r2SCAN meta-GGA gives K2Cd3GeP4 (P-3m1, #164) a shear elastic modulus of 25 GPa and an E of 62 GPa.